RhPtNiGa (F-43m), Mn dopant on a Pt site, site fraction 1/8; r²SCAN; ΔE_sub -0.36 eV
Ba2Sr2Ca3 (010) (P-1), 17.0 Å thick; r2SCAN+SOC; vacuum work function 2.67 eV
inverse Heusler Fe2CoSi (F-43m); HISS; electronic DOS in a window of about ±0.4 eV centered on the Fermi energy 0.589 states/eV per atom; near-E_F spin polarization -58.72 %; largest atomic spin magnetic moment 3.060 μ_B
Li2TlAsS4 (100) (I-42m), 6.6 Å thick; r²SCAN; CBM depth below vacuum 3.98 eV